Simulation summary

formula; symmetry; method; effective mass of electrons [m₀]
cubic Ca6O8Ti; Fm-3m, no. 225; PBEsol; 1.30